TeCl3 + Cl⁻ channel of DEA to gaseous TeCl4
functional: B2GP-PLYP-D3(BJ)//ωB97X-D3(BJ)
remark: not checked against measurements
thermochemical threshold Eth(0 K): -1.08 eV

gas-phase dissociative electron attachment e⁻ + HfBr(NMe2)3 → HfBr(NMe2)2 + NMe2⁻
functional: PBE0-D3(BJ)//ωB97X-D3(BJ)
remark: not checked against measurements
thermochemical threshold Eth(0 K): 3.68 eV

the gas-phase dissociative ionization e⁻ + SbCl2(NMe2) → SbCl(NMe2)⁺ + Cl + 2 e⁻
functional: PBE0-D3(BJ)//ωB97X-D3(BJ)
remark: not checked against measurements
thermochemical threshold Eth(0 K): 10.30 eV

the gas-phase dissociative electron attachment e⁻ + Ti(NH2)3 → Ti(NH2)2 + NH2⁻
functional: r2SCAN-D4//ωB97X-D3(BJ)
remark: not checked against measurements
thermochemical threshold Eth(0 K): 3.48 eV